First-principles data

r2SCAN gives a vacancy on the O sublattice next to substitutional F on the O site in quartz-type GeO2 (q = +1) a net Bader charge of one germanium atom located 3.3 Å from the centre of the defect of 2.56 e, a net Bader charge of one oxygen atom located 3.4 Å from the centre of the defect of -1.24 e, a net Bader charge of one oxygen atom located 3.5 Å from the centre of the defect of -1.25 e, a net Bader charge of one oxygen atom located 3.7 Å from the centre of the defect of -1.23 e, a net Bader charge of one oxygen atom located 4.0 Å from the centre of the defect of -1.23 e and a net Bader charge of one oxygen atom located 4.1 Å from the centre of the defect of -1.27 e.
r2SCAN gives substitutional Ge on the N site in Nb2N (space group P-31m, no. 162) (energetically preferred site among the inequivalent ones) a QTAIM atomic charge q(Ge) of -1.35 e, a Ge site moment, m(Ge) of 0 μ_B, a relaxation volume of 16.6 Å3, a shortest Ge-Nb interatomic distance of 2.41 angstrom and a shortest Ge-N interatomic distance of 3.13 angstrom.